V_O near the interface of m-ZrO$_2$ (001) over amorphous SiO$_2$, 1.5 Å into the monoclinic ZrO$_2$ layer from interface 1, 3-fold coordinated by Zr | HSE06 hybrid DFT (remark: one site in one model; shallow levels aren't counted; includes a wider rearrangement of the stack) | stable charge state with the Fermi level at the VBM of monoclinic ZrO$_2$: 2 e | thermodynamically stable charge q with E$_F$ at E$_C$ of monoclinic ZrO$_2$: -1 e